First-principles data

crystal; symmetry; case; theory; remark; result
single Au atom on suspended h-BN monolayer with a tetravacancy centred on one N whose 6 edge atoms are substituted by O; -; -; HSE06+rVV10 on r2SCAN+rVV10 geometries; "the same calculation in r2SCAN+rVV10 missed its lab check; a site away from the opening is lower"; "binding energy at the most stable site, relative to the free atom (positive = bound) 0.28 eV; energy relative to an adatom on the pristine sheet at its deepest site 0.05 eV"
Cu; Fm-3m; B-C pair (interstitial B and interstitial C), 108-site supercell, B–C distance 2.87 Å, 2 shared host neighbors, B coordinated by 6 Cu and C by 6 Cu; PBEsol on rescaled r2SCAN geometries; "not checked against measurements; the lone B has another site of nearly the same energy"; binding energy of the complex (positive if association is favoured) -0.217 eV
one Fe atom on free-standing monolayer 1H-TaS2 with two S vacancies, one in each face and as close as they can be; -; -; rev-vdW-DF2; the same calculation in r2SCAN+rVV10 missed its lab check; "binding energy at the most stable site, relative to the free atom (positive = bound) 4.92 eV; ΔETS for atom permeation, referenced to the gas-phase atom -3.17 eV; energy relative to bulk Fe at its deepest site 0.11 eV; transition-state energy of through-layer migration, bulk iron as reference 1.87 eV; energy relative to an adatom on the pristine sheet at its deepest site -0.59 eV; relative energy of the pass-through transition state (zero: adatom on pristine sheet) 1.16 eV"
single Zr atom on freestanding graphene containing a 21.8° tilt grain boundary composed of 5-7 rings; -; -; r2SCAN+rVV10; this method missed its lab check; "binding energy at the most stable site, relative to the free atom (positive = bound) 3.01 eV; ΔETS for atom permeation, referenced to the gas-phase atom 2.23 eV; energy relative to bulk Zr at its deepest site 2.95 eV; transition-state energy of through-layer migration, bulk zirconium as reference 8.19 eV; energy relative to an adatom on the pristine sheet at its deepest site -1.14 eV; relative energy of the pass-through transition state (zero: adatom on pristine sheet) 4.10 eV"
Ag; Fm-3m; In-Pt pair (In on Ag's site and Pt on Ag's site), 108-site supercell, pair separation 2.78 Å, lattice-site separation 2.90 Å, 4 common host neighbors; RPBE on rescaled r2SCAN geometries; the same calculation in r2SCAN missed its lab check on indium's pairs in Cu and Ag; binding energy of the complex (positive if association is favoured) 0.106 eV
one Cu adatom on freestanding monolayer h-BN with a single V_B, in-plane lattice expanded by 6% biaxially; -; -; HSE06+rVV10 on r2SCAN+rVV10 geometries; the same calculation in r2SCAN+rVV10 missed its lab check; "binding energy at the most stable site, relative to the free atom (positive = bound) 6.31 eV; ΔETS for atom permeation, referenced to the gas-phase atom -6.12 eV; energy relative to an adatom on the pristine sheet at its deepest site -5.96 eV; relative energy of the pass-through transition state (zero: adatom on pristine sheet) -5.77 eV"
one W atom on free-standing monolayer 1H-WSe2 with one W vacancy; -; -; HSE06+rVV10 on r2SCAN+rVV10 geometries; the same calculation in r2SCAN+rVV10 missed its lab check; "binding energy at the most stable site, relative to the free atom (positive = bound) 14.68 eV; energy relative to an adatom on the pristine sheet at its deepest site -13.51 eV"
single Sc atom on freestanding pristine monolayer 1T-ZrS2; -; -; r2SCAN+rVV10; "this method missed its lab check; may not be converged"; "binding energy at the most stable site, relative to the free atom (positive = bound) 4.83 eV; ΔETS for atom permeation, referenced to the gas-phase atom -1.88 eV; energy relative to bulk Sc at its deepest site -0.63 eV; transition-state energy of through-layer migration, bulk scandium as reference 2.31 eV"
Al; Fm-3m; Ti-P pair (Ti on Al's site and P on Al's site), 108-site supercell, 4.18 Å apart, on lattice sites 3.99 Å apart, sharing 4 host neighbours; PBEsol on rescaled r2SCAN geometries; "the same calculation in r2SCAN missed its lab check on indium's pairs in Cu and Ag; takes r2SCAN's k-mesh correction, which is too large for this functional"; binding energy of the complex (positive if association is favoured) 0.105 eV
one Mn atom on free-standing graphene with a divacancy; -; -; r2SCAN+rVV10; this method missed its lab check; "binding energy at the most stable site, relative to the free atom (positive = bound) 5.24 eV; ΔETS for atom permeation, referenced to the gas-phase atom -4.98 eV; energy relative to bulk Mn at its deepest site -1.79 eV; transition-state energy of through-layer migration, bulk manganese as reference -1.53 eV; energy relative to an adatom on the pristine sheet at its deepest site -4.83 eV; relative energy of the pass-through transition state (zero: adatom on pristine sheet) -4.57 eV"
one Mo atom on free-standing graphene with a Stone-Wales defect; -; -; RPBE on r2SCAN+rVV10 geometries; the same calculation in r2SCAN+rVV10 missed its lab check; "binding energy at the most stable site, relative to the free atom (positive = bound) 1.36 eV; ΔETS for atom permeation, referenced to the gas-phase atom 1.40 eV; energy relative to an adatom on the pristine sheet at its deepest site -1.53 eV; relative energy of the pass-through transition state (zero: adatom on pristine sheet) 1.22 eV"
isolated Ru atom on defective free-standing ML 1H-WS2 (one V_S, upper S sublayer); -; -; RPBE on r2SCAN+rVV10 geometries; the same calculation in r2SCAN+rVV10 missed its lab check; "binding energy at the most stable site, relative to the free atom (positive = bound) 3.93 eV; ΔETS for atom permeation, referenced to the gas-phase atom 1.02 eV; energy relative to an adatom on the pristine sheet at its deepest site -2.00 eV; relative energy of the pass-through transition state (zero: adatom on pristine sheet) 2.95 eV"
one V atom on free-standing monolayer 1H-WSe2 with one W vacancy; -; -; r2SCAN+rVV10; this method missed its lab check; "binding energy at the most stable site, relative to the free atom (positive = bound) 10.72 eV; ΔETS for atom permeation, referenced to the gas-phase atom -4.75 eV; energy relative to bulk V at its deepest site -5.80 eV; transition-state energy of through-layer migration, bulk vanadium as reference 0.16 eV; energy relative to an adatom on the pristine sheet at its deepest site -9.17 eV; relative energy of the pass-through transition state (zero: adatom on pristine sheet) -3.21 eV"
single Fe adatom on a free-standing pristine 1H-MoS2 monolayer; -; -; rev-vdW-DF2 on r2SCAN+rVV10 geometries; the same calculation in r2SCAN+rVV10 missed its lab check; "binding energy at the most stable site, relative to the free atom (positive = bound) 2.29 eV; ΔETS for atom permeation, referenced to the gas-phase atom -0.16 eV"
one Ir atom on a free-standing graphene membrane with a N-substituted one-ring nanopore (6 C atoms missing, 6 rim atoms replaced by N); -; -; r2SCAN+rVV10; this method missed its lab check; "binding energy at the most stable site, relative to the free atom (positive = bound) 5.11 eV; energy relative to bulk Ir at its deepest site 2.48 eV; energy relative to an adatom on the pristine sheet at its deepest site -3.91 eV"
one K atom on a free-standing octahedral (1T) PtS2 monolayer missing one S atom from its upper face; -; -; HSE06+rVV10 on r2SCAN+rVV10 geometries; the same calculation in r2SCAN+rVV10 missed its lab check; "binding energy at the most stable site, relative to the free atom (positive = bound) 3.16 eV; ΔETS for atom permeation, referenced to the gas-phase atom 2.00 eV; energy relative to an adatom on the pristine sheet at its deepest site -1.06 eV; relative energy of the pass-through transition state (zero: adatom on pristine sheet) 4.10 eV"
one Ca atom on free-standing monolayer 1H-WS2 with two neighbouring empty S columns; -; -; HSE06+rVV10 on r2SCAN+rVV10 geometries; the same calculation in r2SCAN+rVV10 missed its lab check; "binding energy at the most stable site, relative to the free atom (positive = bound) 3.95 eV; ΔETS for atom permeation, referenced to the gas-phase atom 0.11 eV; energy relative to an adatom on the pristine sheet at its deepest site -2.99 eV; relative energy of the pass-through transition state (zero: adatom on pristine sheet) 1.07 eV"
single Zr adatom on a free-standing pristine 1H-WS2 monolayer; -; -; HSE06+rVV10 on r2SCAN+rVV10 geometries; the same calculation in r2SCAN+rVV10 missed its lab check; "binding energy at the most stable site, relative to the free atom (positive = bound) 2.35 eV; ΔETS for atom permeation, referenced to the gas-phase atom 0.79 eV"
lone vanadium atom on a free-standing one-layer 1T-PtSe2 membrane with two Se vacancies, one in each face and as near each other as possible; -; -; r2SCAN+rVV10; "this method missed its lab check; a lower state that displaces an atom of the sheet isn't counted"; "binding energy at the most stable site, relative to the free atom (positive = bound) 5.27 eV; energy relative to bulk V at its deepest site -0.36 eV; energy relative to an adatom on the pristine sheet at its deepest site -2.33 eV"
one K atom on a free-standing graphene membrane with a N-substituted one-ring nanopore (6 C atoms missing, 6 rim atoms replaced by N); -; -; r2SCAN+rVV10; this method missed its lab check; "binding energy at the most stable site, relative to the free atom (positive = bound) 4.88 eV; energy relative to bulk K at its deepest site -3.96 eV; energy relative to an adatom on the pristine sheet at its deepest site -3.42 eV"
single Re atom on defective monolayer h-BN (free-standing, single N vacancy); -; -; HSE06+rVV10 on r2SCAN+rVV10 geometries; "the same calculation in r2SCAN+rVV10 missed its lab check; a second code binds it more weakly"; "binding energy at the most stable site, relative to the free atom (positive = bound) 5.33 eV; ΔETS for atom permeation, referenced to the gas-phase atom -1.47 eV"
single K atom on suspended h-BN monolayer with a tetravacancy centred on one N whose 6 edge atoms are substituted by O; -; -; rev-vdW-DF2 on r2SCAN+rVV10 geometries; the same calculation in r2SCAN+rVV10 missed its lab check; "binding energy at the most stable site, relative to the free atom (positive = bound) 1.03 eV; ΔETS for atom permeation, referenced to the gas-phase atom -0.84 eV; energy relative to an adatom on the pristine sheet at its deepest site -0.81 eV; relative energy of the pass-through transition state (zero: adatom on pristine sheet) -0.63 eV"
Mo; Im-3m; N-O pair (interstitial N and interstitial O), 108-site supercell; PBEsol on rescaled r2SCAN geometries; "not checked against measurements; the interaction reaches far, so further shells and periodic images may matter"; E_bind for the most energetically favourable geometry found (positive if bound) 0.525 eV
one Al atom on a free-standing 1H-TaS2 sheet with an O impurity on one S site of the upper surface; -; -; rev-vdW-DF2; the same calculation in r2SCAN+rVV10 missed its lab check; "binding energy at the most stable site, relative to the free atom (positive = bound) 3.66 eV; ΔETS for atom permeation, referenced to the gas-phase atom -0.75 eV; energy relative to bulk Al at its deepest site -0.32 eV; transition-state energy of through-layer migration, bulk aluminum as reference 2.60 eV; energy relative to an adatom on the pristine sheet at its deepest site -0.23 eV; relative energy of the pass-through transition state (zero: adatom on pristine sheet) 2.68 eV"